Simulation summary

We ran GGA-PBE on Al replacing Hf in hafnium silicate (HfSiO4) [F-43m, #216] (1-in-4 replacement) and found that its total spin moment per cell is 1 μB and its largest on-site spin moment is 0.085 μB.

When the (0001) facet of hcp cadmium (d_slab = 10.6 Å) is calculated with r²SCAN, the vacuum work function is 3.90 eV. In the lab, Cd (P63/mmc) shows a work function of 4.04 eV (approximate, photoelectric threshold).

When a neutral Zr vacancy in ZrO2 [P42/nmc] (24-atom cell, O-rich) is calculated with GGA-PBEsol, the energy of formation is 6.09 eV.

When Mg4SnGeO4Se4 [Cm, #8] is calculated with GGA-PBEsol (remark: doubtful: the cell and its end members may not have kept one structure), the ΔH_mix relative to Mg2GeO2Se2 (Cm) and Mg2SnO2Se2 (Cm) is -18.23 meV per atom.

We ran DFT-LDA on a two-dimensional (2D) nanosheet of indium monoselenide (InSe) [R3m, #160] (1 monolayer) and found that its ionization energy is 6.00 eV.

We ran rVV10 on a neutral Te vacancy (site 2 of 4) in GeBi4Te7 [P-3m1] (36-atom cell) and found that its average displacement of first-nearest-neighbor atoms away from the defect site is -0.141 angstrom and its maximum atomic displacement in the host lattice is 0.141 angstrom.

We ran PW91 on the (100) facet of In3Cu5O4 [P2, #3] (d_slab = 9.0 Å) (remark: doubtful: it includes the strain energy of another functional's geometry) and found that its surface energy per unit area is 0.29 J/m2.

When W2CoNi [Pmmm, #47] is calculated with DFT-LDA, the average DOS within approximately ±0.4 eV of the Fermi level is 0.749 states/eV per atom.

We ran GGA-PBEsol on the (11-20) facet of cesium hexafluorobromate (CsBrF6) [R-3, #148] (d_slab = 8.0 Å) and found that its ionization energy is 8.37 eV.

When a sheet of MoO2Br2 [Cc] (1 layer) is calculated with HSE06@PBE, the calculated band gap is 2.33 eV.

When a (100)-oriented slab of PdPtS2 (~9 Å slab cut parallel to {101} of the tetragonal parent structure, with Se occupying the outermost S sites) is calculated with HSE06@PBE, the calculated band gap is 0.86 eV.

When Bi replacing Mn in H2MnO2 [C2/m, #12] (1-in-6 replacement) is calculated with rev-vdW-DF2, the calculated largest energy gap near the Fermi level is 0.220 eV and the calculated electronic gap between occupied and empty levels is 0.100 eV.

We ran GGA-PBEsol on ilmenite-type zinc metastannate [R-3, #148] and found that its average volume per atom is 11.4 Å³/atom.

When the (11-20) facet of WC-type molybdenum monocarbide (d_slab = 10.1 Å) is calculated with GGA-PBE (remark: doubtful: it includes the strain energy of another functional's geometry), the surface energy per unit area is 3.36 J/m2.

When the (100) facet of KAg2SbTe4 [I-42m, #121] (d_slab = 11.0 Å) is calculated with GGA-PBEsol, the nearest-neighbor distance averaged over all atoms is 2.808 angstrom, the z_max − z_min of the slab's atomic positions is 10.62 angstrom and the shortest interatomic distance d_min is 2.678 angstrom.

We ran GGA-PBEsol on the (010) facet of ordered Hf0.5Ti0.5Si2 [Amm2, #38] (d_slab = 5.4 Å) and found that its average DOS within approximately ±0.2 eV of the Fermi level is 0.753 states/eV per atom.